At the r2SCAN ΔSCF on r2SCAN+rVV10 geometries level, a surface Zn atom (bonded to 3 S, and to N of the adsorbate; 2.0 Å below the adsorbate-free surface's top heavy atom) beside reacted aniline (bonded to the surface, from which H2S came loose) on zinc-blende ZnS(110) with one H2S per top-layer Zn, one third dissociated to SH + H (coverage 0.82 per nm²) (remark: its lab check passed, but had no case like this; the surface is metastable, as it has a lower form; other products may be lower) shows an E_B(Zn 2p3/2) − E_B(substrate Zn 2p3/2) of 0.18 eV, an initial-state contribution to the Zn 2p3/2 core-level shift relative to the substrate peak of -0.03 eV and a Zn 2p3/2 XPS shift due to final-state effects, measured from the substrate's own peak of 0.21 eV.
According to r2SCAN ΔSCF on r2SCAN+rVV10 geometries, a surface Zn atom (bonded to 3 O, and to F of the adsorbate; 0.1 Å above the adsorbate-free surface's top heavy atom; one of 2 alike) beside the adsorbed product of the step WF6 → WF5* + F* on unfunctionalized (10-10) face of ZnO in the wurtzite structure (coverage 0.75 per nm²) (remark: its lab check passed, but had no case like this; the product may have lower forms) has an E_B(Zn 2p3/2) − E_B(substrate Zn 2p3/2) of 0.77 eV, an initial-state contribution to the Zn 2p3/2 core-level shift relative to the substrate peak of 0.40 eV and a Zn 2p3/2 XPS shift due to final-state effects, measured from the substrate's own peak of 0.37 eV.
At the HSE06 ΔSCF on r2SCAN+rVV10 geometries level, a Zn atom (in C2H5Zn; bonded to C, and to 2 O of the surface) of the adsorbed product of the step ZnEt2 → ZnEt* + Et* on bare (110)-oriented surface of rutile-structured TiO2 (coverage 0.87 per nm²) (remark: not checked against measurements; the product may have lower forms) shows a Zn 2p3/2 XPS shift relative to Zn bonded to 2 C in diethylzinc vapor of -0.63 eV.
At the HSE06 ΔSCF on r2SCAN+rVV10 geometries level, a Zn atom (in C2H5Zn; bonded to C, and to 3 O of the surface) of the adsorbed product of the step O-H* + ZnEt2 → O-ZnEt* + C2H6 on hydroxylated monoclinic ZrO2(-111), with 2.3 terminal OH, 2.3 bridging OH and 2.3 H2O per nm² (coverage 0.75 per nm²) (remark: not checked against measurements; the product may have lower forms) shows a Zn 2p3/2 XPS shift relative to Zn bonded to 2 C in diethylzinc vapor of -2.22 eV.
At the r2SCAN ΔSCF on r2SCAN+rVV10 geometries level, a surface Zn atom (bonded to 3 O, and to N of the adsorbate; 1.0 Å below the adsorbate-free surface's top heavy atom) beside intact adsorbed (3-dimethylaminopropyl)dimethylindium on OH-terminated amorphous InGaZnO4 (6.9 OH nm⁻²) (coverage 0.86 per nm²) (remark: its lab check passed, but had no case like this; one small patch, and a learned potential made the glass; the surface is metastable, as it has a lower form; partly dissociated, with a bond stretched by over 18%; a bond of the surface opens) shows an E_B(Zn 2p3/2) − E_B(substrate Zn 2p3/2) of 0.19 eV, an initial-state contribution to the Zn 2p3/2 core-level shift relative to the substrate peak of 0.01 eV and a Zn 2p3/2 XPS shift due to final-state effects, measured from the substrate's own peak of 0.18 eV.